At the AM05 level, Zn7S5SeTe [R3m, no. 160] (remark: doubtful: it includes the strain energy of another functional's geometry) shows a formation energy of -0.61 eV/atom.